First-principles data

Within optB88-vdW, substitutional Te on the As site ($\mathrm{Te_{As}}$) (site 1 of 5) in As$_5$GaIn$_5$Sb (space group Cm) (1-in-15 replacement) is found to have a calculated gap between filled and empty levels of 0.000 eV.